AgCuHgSiS4 (space group #82), H_i, in the growth that favours it most
functional: r2SCAN with HSE06 band edges
remark: further charges may be stable
formation energy E_f of the defect with charge +1 for a Fermi level at the top of the valence band: 0.44 eV
formation energy E_f of the defect with charge -1 for a Fermi level at the top of the valence band: 3.14 eV

AlSnSbO6 (space group #163), V_Al, in the growth that favours it most
functional: r2SCAN with HSE06 band edges
remark: further charges may be stable
formation energy E_f of the defect with charge +2 for a Fermi level at the top of the valence band: 4.18 eV
formation energy E_f of the defect with charge +1 for a Fermi level at the top of the valence band: 4.78 eV
formation energy E_f of the defect with charge 0 for a Fermi level at the top of the valence band: 6.11 eV
formation energy E_f of the defect with charge -1 for a Fermi level at the top of the valence band: 7.75 eV
formation energy E_f of the defect with charge -2 for a Fermi level at the top of the valence band: 9.49 eV
formation energy E_f of the defect with charge -3 for a Fermi level at the top of the valence band: 12.02 eV

Ga3AlP4 (gallium aluminum phosphide) (space group #215), V_Al, in the growth that favours it most
functional: r2SCAN with HSE06 band edges
formation energy E_f of the defect with charge -3 for a Fermi level at the top of the valence band: 6.93 eV

Sr2P2S6 (space group P21/c), S vacancy, site 4e at 0.36 0.5 0.26, in the growth that favours it most
functional: r2SCAN with HSE06 band edges
remark: further charges may be stable
formation energy E_f of the defect with charge +2 for a Fermi level at the top of the valence band: -0.50 eV
formation energy E_f of the defect with charge +1 for a Fermi level at the top of the valence band: -0.17 eV
formation energy E_f of the defect with charge 0 for a Fermi level at the top of the valence band: 0.63 eV

BaSi4O9 (space group P-6c2), interstitial Si, in the growth that favours it most
functional: r2SCAN with HSE06 band edges
formation energy E_f of the defect with charge -2 for a Fermi level at the top of the valence band: 15.56 eV
formation energy E_f of the defect with charge -3 for a Fermi level at the top of the valence band: 22.00 eV

bismuthinite (bismuth sulfide) (space group #62), V_Bi, site 4c at 0.01 0.25 0.17, in the growth that favours it most
functional: r2SCAN+rVV10 with HSE06 band edges
formation energy E_f of the defect with charge -3 for a Fermi level at the top of the valence band: 4.50 eV

Mg2Cd3TeS4 (space group #119), V_Cd, site 4e at 0 0 0.19, in the growth that favours it most
functional: r2SCAN+rVV10 with HSE06 band edges
remark: further charges may be stable
formation energy E_f of the defect with charge +2 for a Fermi level at the top of the valence band: 1.95 eV
formation energy E_f of the defect with charge -1 for a Fermi level at the top of the valence band: 1.82 eV
formation energy E_f of the defect with charge -2 for a Fermi level at the top of the valence band: 3.09 eV

α-zirconium diiodide, Se_I, site 2e at 0.95 0.25 0.65, in the growth that favours it most
functional: r2SCAN+rVV10 with HSE06 band edges
formation energy E_f of the defect with charge 0 for a Fermi level at the top of the valence band: 0.68 eV
formation energy E_f of the defect with charge -1 for a Fermi level at the top of the valence band: 1.26 eV

C10H14Cu2I2N4Se2 (space group #14), V_Cu, in equilibrium with the phases into which the crystal would decompose
functional: r2SCAN+rVV10 with HSE06 band edges
remark: further charges may be stable
formation energy E_f of the defect with charge -1 for a Fermi level at the top of the valence band: 1.01 eV

tetragonal arsenic pentoxide, Sb_As, site 4a at 0.1 0.1 0, in equilibrium with the phases into which the crystal would decompose
functional: r2SCAN with HSE06 band edges
formation energy E_f of the defect with charge 0 for a Fermi level at the top of the valence band: 0.26 eV

Cu2HgSnSe3S (space group #8), La_Hg, in the growth that favours it most
functional: r2SCAN with HSE06 band edges
formation energy E_f of the defect with charge +1 for a Fermi level at the top of the valence band: 1.08 eV
formation energy E_f of the defect with charge 0 for a Fermi level at the top of the valence band: 1.48 eV

lanthanum zirconate (La2Zr2O7) (space group #12), V_O, site 2c at 0 0 0.5, in the growth that favours it most
functional: r2SCAN with HSE06 band edges
formation energy E_f of the defect with charge -4 for a Fermi level at the top of the valence band: 23.69 eV